Calculated properties

DFT-r2SCAN predicts that Rh3SnB (R-3m, No. 166) has an electrons per atom (filled shells, Rh 4d) of 8.3, a band centre from the Fermi level (filled shells, Rh 4d) of -2.74 eV, an electrons per atom (filled shells, Sn 5s) of 1.4, a band centre from the Fermi level (filled shells, Sn 5s) of -7.74 eV, an electrons per atom (filled shells, Sn 5p) of 2.4 and a band centre from the Fermi level (filled shells, Sn 5p) of -3.80 eV.